Computed values

Within r²SCAN+rVV10, Ag3 La2 Pd1 [Pmm2] is found to have an energy of formation of -0.41 eV/atom.
ZrTi7Au2Ag2 [I4mm] (+0.75% biaxial strain in the (001) plane) was studied in PBEsol+DMFT, where its largest lasting moment of a d shell in the paramagnet equals 0.101 μB, its largest instantaneous moment of a d shell equals 1.678 μB and its mass enhancement of the quasiparticles equals 1.149.
O1 Sb1 Te1 [I4/mmm] was studied in DFT (PBEsol), where its density of states within about 0.2 eV of the Fermi level equals 0.196 states/eV per atom.
Within DFT (PBEsol), GeSi7C2 [Imm2] (at 1.5 GPa) is found to have a lattice constant a of 3.409 Å, a lattice constant b of 18.45 Å, a lattice constant c of 4.876 Å, a density of 3.176 g/cm³, a mean distance to the nearest neighbour of 2.081 Å and a shortest distance from C to its first shell of neighbours of 1.929 Å.
Sc4AsSe3 [I4/mmm] was studied in AM05, where its density of states within about 0.2 eV of the Fermi level equals 0.489 states/eV per atom.
Within DD-r²SCANH, Ba3 O9 Sr1 Ta2 [P6₃/m] ((0001) plane strained biaxially by +2.4%) is found to have a calculated band gap of 6.61 eV.
tetrapotassium cadmium hexachloride (K₄CdCl₆) [R-3c] ((0001) plane strained biaxially by +1.5%) was studied in evGW0@r²SCAN, where its calculated band gap equals 7.21 eV.
Within DFT (PBEsol), Al2 Mg4 Y3 [C2/m] is found to have a density of states within about 0.2 eV of the Fermi level of 0.637 states/eV per atom.
Ag2 Mg1 S4 Sn1 [P-42m] was studied in hybrid DFT (HSE06), where its energy of formation equals -0.63 eV/atom.
Within MACE-MPA-0 (machine-learned potential), BiAlPAs [Cm] (remark: without LO-TO splitting) is found to have a top optical phonon of 374 cm-1.
trirutile zinc tantalate ((100) plane strained biaxially by +0.5%) was studied in DFT (PBEsol), where its onset of strong absorption (10 per μm) equals 3.449 eV, its reflectance at 589 nm equals 19.58 %, its refractive index at 589 nm equals 2.587, its extinction coefficient at 589 nm equals 0.000, its refractive index at 193 nm equals 1.604 and its extinction coefficient at 193 nm equals 1.271.
Within r²SCAN+rVV10, Nb2MoReSe8 [P3m1] (-3% biaxial strain in the (0001) plane, other dimensions held) is found to have a mean distance to the nearest neighbour of 2.539 Å, a shortest distance from Mo to its first shell of neighbours of 2.524 Å and a longest distance from Mo to its first shell of neighbours of 2.529 Å.